When LiAgNb2O6 (#146) is calculated with DFT-r2SCAN, the maximum zone-centre vibrational frequency of the computational cell is 887.5 cm⁻¹.
When SiCN2 (#31) (biaxial ε∥ = +1%, (001) plane) is calculated with DFT-r2SCAN, the static k value is 7.9.
We ran r2SCAN+SOC on YTi2InC (#123) and found that its ΔEf is -0.55 eV/atom.
When Sn5C3Ge2 (#119) is calculated with PET-OMat-S (machine-learned potential), the Hill-averaged shear modulus GH is 35.30 GPa, the VRH-averaged elastic modulus E is 91.64 GPa, the single-crystal elastic constant C11 is 119.8 GPa, the single-crystal elastic constant C12 is 46.30 GPa, the single-crystal elastic constant C13 is 62.32 GPa and the single-crystal elastic constant C33 is 99.37 GPa.
When Ta3Mn (Cmmm) (on the lattice of W3Mn) is calculated with DFT-PBEsol, the DOS within ~0.2 eV of EF is 0.848 states/eV per atom and the average electron speed at the Fermi level is 4.403 10⁵ m/s.
When LaScNi4In2 (P-6m2) is calculated with PET-OMat-S (machine-learned potential), the ΔEf is -0.38 eV/atom.
We ran vdW-DF-cx on Co2PtPdSi2 (#99) and found that its average volume per atom is 12.5 Å^3/atom.
When TiAgAl (#194) (in the unit cell of TiPdAl) is calculated with HISS, the DOS within ~0.2 eV of EF is 0.603 states/eV per atom.
We ran PET-OMAD-S (machine-learned potential) on ZnAl2SnP4 (I-42m) and found that its wavenumber of the lowest-lying optical phonon at the Brillouin zone centre (negative if imaginary) is 95.34 cm⁻¹.
When tantalum pentoxide (#59) (biaxial ε∥ = -3%, (001) plane) is calculated with DFT-r2SCAN (remark: without LO-TO splitting), the maximum zone-center phonon frequency (no LO-TO splitting) is 1087 cm⁻¹.
We ran rMS-RPBEl on ZnPd2In (#123) and found that its DOS within ~0.2 eV of EF is 0.435 states/eV per atom and its average electron speed at the Fermi level is 6.576 10⁵ m/s.
When Sn3Se4Te2 (#164) (uniaxially strained by +0.8% along [11-20]) is calculated with r2SCAN+D3(BJ), the lattice parameter a is 3.918 Å, the cell parameter along the c axis is 19.08 Å, the crystal density is 6.037 g cm⁻³, the average distance from each atom to its closest neighbor is 2.773 Å, the shortest Sn–neighbor distance in the first coordination shell is 2.732 Å and the maximum distance from Sn to its first-shell neighbors is 2.905 Å.
When KHI2 (#140) (ε_biax = +3% in the (001) plane, all other strains zero) is calculated with DD-r2SCANH, the calculated minimum direct band gap is 5.977 eV.
We ran DFT-r2SCAN on LuCuO2 (#166) (biaxial ε∥ = +1%, (10-10) plane) and found that its average volume per atom is 14.6 Å^3/atom.
We ran DFT (LDA) on BaAg2Al (#166) and found that its average volume per atom is 25.0 Å^3/atom.
When Li2GeMoN4 (I-4) (+2% biaxial strain in the (001) plane) is calculated with DD-RSH-CAM, the calculated minimum direct band gap is 3.520 eV.